Computed values

Within r²SCAN, Sr4LaZn5 (P4/mmm) is found to have a magnetisation of 0.011 T and a spin polarisation at Fermi level of 2 %.
Within r2SCAN+U, RbKUF6 (P-31c) is found to have a magnetisation of 0.12 T.